Crystal & Space group & Case & Functional & Result & measured \\
\hline
CrF$_6$W & R3, no. 146 & - & r2SCAN+U & max. atomic moment 2.37 Bohr magnetons; magnetization 0.00 T; energy change from FM to the most stable non-FM ordering -23 meV per magnetic atom & - \\
thallous oxide & P4$_2$/nmc, no. 137 & - & r2SCAN+rVV10 & calculated density 9.46 g/cm³; energy relative to the most stable decomposition products 99 meV atom⁻¹; cohesive energy of the solid 3.10 eV per atom & Tl2O (R-3m): density 10.45 g/cm³, cohesive energy 2.69 eV per atom (heats of formation) \\
CdLi$_4$N$_2$ & Immm, no. 71 & - & HSE06 & calculated band gap 1.55 eV & - \\
CeCoP & P6$_3$/mmc, no. 194 & - & r2SCAN & ΔH$_f$ -1.08 eV per atom & - \\
BeCa$_2$N$_4$Os & I$\bar{4}$, no. 82 & spin-unpolarized & r2SCAN+rVV10 & calculated density 5.69 g/cm³; cohesive energy of the solid 5.17 eV per atom; DOS(E$_F$) 0.035 per eV per atom & - \\
BeCTh & Cmcm, no. 63 & - & rev-vdW-DF2 & ΔH$_f$ -0.29 eV per atom & - \\
Li2NiTiO4 & Imma & - & r2SCAN & cell volume per atom 8.8 Å^3/atom & - \\
D019 Ni$_3$Zr & P6$_3$/mmc, no. 194 & - & PBE & shear modulus of elasticity 70.6 GPa; E 186 GPa & - \\